DFT results

Calculations on a Si atom (bonded to 3 H and N; one of 2 alike) of intact adsorbed trisilylamine on clean (0001) face of Al2O3 in the alpha phase (adsorbate coverage of 0.73 per nm²) with PBEsol ΔSCF on r2SCAN+rVV10 geometries (remark: its lab check passed, but had no case like this; at best metastable, as a reacted form is lower) yield a Si 2p3/2 BE (vs. E_vac of the adsorbate-free surface, one-point calibration to experiment) of 106.25 eV.